Simulation summary

formula	space group	system	experiment	functional	remark	result
SrTiPb₂O₆	P4mm, No. 99	-	-	GW (G0W0@PBE)	-	calculated lowest direct band-gap energy E_dir 2.010 eV
Cd3ZnS3Te	P3m1	-	-	CAM-B3LYP	-	calculated lowest direct band-gap energy E_dir 3.154 eV
AgScInAl	Pmmm, No. 47	-	-	vdW-DF	doubtful: it includes the strain energy of another functional's geometry	formation energy -0.24 eV atom⁻¹
Ga₆PSb₅	Pmmm, No. 47	-	-	PBEsol	-	V/N 21.4 A^3/atom
Nb₄Mo₂Co₇	R3m, No. 160	-	-	MACE-MPA-0 (machine-learned potential)	-	bulk modulus 208 GPa
Nb₃PbO₆	P6₃22, No. 182	-	-	MACE-MPA-0 (machine-learned potential)	-	Voigt–Reuss–Hill shear modulus 53.93 GPa; aggregate Young's modulus Y (VRH) 142.3 GPa; single-crystal elastic constant C11 310.2 GPa; single-crystal elastic constant C12 142.2 GPa; single-crystal elastic constant C13 42.36 GPa; single-crystal elastic constant C33 184.6 GPa
CrPd₂Cu₆	C2/m, No. 12	-	-	vdW-DF-C09	doubtful: it includes the strain energy of another functional's geometry	formation energy 0.02 eV atom⁻¹
PbHg₃Te₄	R3m, No. 160	-	-	LAK	doubtful: it includes the strain energy of another functional's geometry	formation energy -0.08 eV atom⁻¹
Cu4In3Sn3Sb2	R3m	-	-	MS1	doubtful: it includes the strain energy of another functional's geometry	formation energy -0.03 eV atom⁻¹
ordered Mg₀.₂Zn₀.₈S₀.₆Se₀.₄	R3m, No. 160	-	-	HSE06	-	formation energy -1.04 eV atom⁻¹
Pb5Ge4Si7	Pm	+5.4% shear strain between [010] and [001]	-	PET-MAD-S 1.6 (machine-learned potential)	-	elastic strain energy 2.862 meV atom⁻¹; shear stress τ 0.640 GPa
CsBrF₂	P6₃/mmc, No. 194	-	-	HSE06	-	calculated lowest direct band-gap energy E_dir 4.912 eV; single-crystal elastic constant C11 16.84 GPa; single-crystal elastic constant C12 9.47 GPa; single-crystal elastic constant C13 10.88 GPa; single-crystal elastic constant C33 18.33 GPa; single-crystal elastic constant C44 -0.16 GPa
TiCoNi₂Ge₂	P4mm, No. 99	on the lattice of TiPdNi2Ge2	-	PET-OMat-S (machine-learned potential)	-	single-crystal elastic constant C44 26.45 GPa; Poisson's ratio νH in the Hill approximation 0.366; polycrystalline longitudinal sound velocity 4.742 km/s; transverse wave speed cT in a polycrystalline solid 2.177 km/s; θD from the mean sound velocity 302.2 K
AgBC4N4	P-43m	-0.8% uniaxial strain along [001]	-	LDA	doubtful	hole eff. mass (directional harmonic avg.) 5.518 m_0
In₂ScB₂N₅	Cm, No. 8	-	-	r²SCAN	-	crystal density 5.669 g/cm³; average nearest-neighbor distance 1.787 Å; lattice parameter a 9.855 Å; cell parameter along the b axis 3.091 Å; c-axis lattice parameter 7.746 Å; interaxial angle β in the conventional cell 114.6 deg
MgPd₂Ag	Fm3̄m, No. 225	-	-	LDA	-	V/N 15.0 A^3/atom
Mo7Co6	R-3m	+4.5% uniaxial strain along [1-100]	-	PBEsol	-	density of states within about 0.4 eV of the Fermi energy 1.065 states/eV per atom; elastic strain energy 24.17 meV atom⁻¹; uniaxial stress (tension positive) 13.81 GPa
TiNi₄Pt	F4̄3m, No. 216	at 10 GPa	-	vdW-DF3-opt2	-	density of states within about 0.2 eV of the Fermi energy 0.952 states/eV per atom
MgZrSe2	P63/mmc	-	-	PBEsol	-	single-crystal elastic constant C33 167.1 GPa; single-crystal elastic constant C44 65.27 GPa; Poisson's ratio νH in the Hill approximation 0.254; polycrystalline longitudinal sound velocity 5.296 km/s; transverse wave speed cT in a polycrystalline solid 3.043 km/s; θD from the mean sound velocity 372.0 K
YGe₂	I4₁/amd, No. 141	+2% biaxial strain in the (001) plane, other dimensions held	-	LDA	-	density of states within about 0.2 eV of the Fermi energy 0.326 states/eV per atom; elastic strain energy 9.679 meV atom⁻¹; average in-plane stress (tensile positive) 3.600 GPa
AuIn3As2S2	P-4m2	on the lattice of AgIn3As2S2	-	PBEsol	-	average nearest-neighbor distance 2.549 Å; average of the 4 shortest interatomic distances from the Au site 2.496 Å
GeO₂	Pbca, No. 61	-	GeO2 (rutile, P42/mnm): band gap = 4.68 eV	HSE06	-	calculated lowest direct band-gap energy E_dir 4.080 eV
LiTiIrSi	F4̄3m, No. 216	-	-	SCAN+rVV10	-	hole eff. mass (directional harmonic avg.) 0.779 m_0
TiRhCoPb	F4̄3m, No. 216	-	-	HSE06	not the ground state	V/N 15.7 A^3/atom